Simulation summary

V_C near the SiO2/4H-SiC(1-100) interface, in 4H-SiC at 0.2 Å from interface 2, a (1O, 3Si)-coordinated site
functional: HSE06
remark: one site in one model; one charge is only metastable; the defect moves or rebonds away from this site; includes a wider rearrangement of the stack; this method missed its lab check; includes rebonding
vertical transition level for charge -1 to 0 above the VBM of 4H-SiC: 2.74 eV
reorganisation energy released in charge state 0 after vertical charge transition from -1: 1.32 eV
configuration coordinate displacement ΔQ for the 0/-1 transition: 5.6 amu^½ Å

H2 on the (211) surface of rhodium precovered with 15.0 hydrogen atoms per nm², surface cell area 1.07 nm²
functional: RPBE//rev-vdW-DF2
remark: a rough estimate, and no saddle
barrier to passage of the molecule through the surface layer, measured from the gas phase: 0.38 eV

OH-terminated α-cristobalite SiO2(101) with 4.9 single Si-OH groups per nm², band of the bend of OH bonded to Si (mixed with the Si-O stretch of OH bonded to Si; the lower in wavenumber of 2 such; one mode per cell) at the reacting site before the step O-SiMe3* + AlMe2(OiPr) → O-AlMe(OiPr)* + SiMe4 (earlier: SiMe3(NMe2) binds at O-H and loses NMe2 as HNMe2), cell area 1.6 nm²
functional: PBEsol
remark: not checked against measurements
integrated IR absorption intensity per cell, polarised along the surface normal: 9.0 km/mol

an O vacancy near the interface of SiO2 on Si0.5Ge0.5(001) strained to Si, 0.9 Å into the Si0.5Ge0.5 from interface 1, total charge 0, reaction: among the atoms of Si-Si + NH3, a step that breaks N-H and forms Si-H
functional: r2SCAN
remark: one path at one site in one model; a more direct path may be much lower; not checked against measurements
forward reaction barrier: 0.42 eV
activation energy for the reverse reaction, E_a,r: 0.86 eV

B diffusion in bulk hcp Ru
functional: r2SCAN
remark: this method missed its lab check
ΔE_sub of B relative to the most stable B state there: 1.07 eV
E(B_i) − E(most stable B state there): 0.00 eV

Th grain-boundary diffusion in fcc Ir along the Σ5 (310)[001] symmetric tilt boundary
functional: RPBE
remark: the same calculation in r2SCAN missed its lab check
segregation energy from the Ir lattice interior, most stable bulk site as reference (negative = stable segregation): -3.61 eV

bare Ge(100), with buckled dimers (p(2×2)), C atom (in CH3O; bonded to 3 H and O) of the adsorbed product of the step MeOH → OMe* + H* (MeOH dissociates at a bond to H), coverage 0.78 per nm²
functional: PBEsol ΔSCF on r2SCAN+rVV10 geometries
remark: not checked against measurements; the product may have lower forms
C 1s binding energy shift relative to C bonded to 3 H and O in gas-phase methanol: -1.97 eV

amorphous Ga-Zn oxide (Ga:Zn = 2:1), O atom (neighbours Ga at 1.87 Å (which has 4 O), Ga at 1.88 Å (5 O), Zn at 1.96 Å (3 O)), defect-free, quenched sample 4, 1 eV broadening, energy scale calibrated to ZnO's measured peak
functional: LAK with a full core hole on r2SCAN geometries
remark: not checked against measurements; a learned potential made the glass
O K-edge XAS peak cross-section (1st of 3 peaks): 1.19 Mb
cross section at the 2nd of 3 maxima in the O K-edge NEXAFS: 0.95 Mb
maximum cross-section of the 3rd of 3 peaks in the O K-edge absorption spectrum: 0.34 Mb

the reaction CH3C(C)C(C)CH3* → CH3C(C)C(C)CH2* + H* on Al/Ru-terminated RuAl(110)
functional: optB88-vdW//rev-vdW-DF2
remark: the same calculation in rev-vdW-DF2 missed its lab check
activation barrier relative to the adsorbed reactant: 1.14 eV

overall reaction TaF5(g) + (13/4) SiH2Cl2(g) = TaSi2(s) + (5/4) SiF4(g) + (13/2) HCl(g)
functional: ωB97M-V with measured sublimation enthalpies and rev-vdW-DF2's formation energy of the solid
remark: this method missed its lab check
298 K reaction enthalpy: 1.75 eV

C-type scandia, F_{O}–N_{O} complex, charge 0, C1 symmetry, atom: the defect's F, with 4 Sc as neighbours
functional: r2SCAN
highest single-atom vibrational wavenumber with all other atoms frozen: 397 cm⁻¹
ν̃_E (intermediate-stiffness axis, all other atoms fixed): 287 cm⁻¹
single-atom vibrational frequency in the softest direction with all other atoms frozen: 240 cm⁻¹

amorphous Ga-Zn-O with Ga:Zn = 1:1, Ga atom (with a share of the trapped electrons; neighbours O at 1.91, 1.92 and 1.99 Å; nearest metal Zn at 2.53 Å; 1.58 Å from the defect) at an O vacancy with one H 2.5 Å away (charge -1; as H on metal; the missing O was bonded to 1 Ga and 2 Zn; the metals nearest to the vacant site are Ga at 1.6 Å, Zn at 1.7 Å, Zn at 2.2 Å, Ga at 2.9 Å and Ga at 3.3 Å)
functional: r2SCAN
remark: a learned potential made the glass; metals trap two of the electrons
increase in s-electron count within the atomic sphere relative to the same atom without the defect: 0.10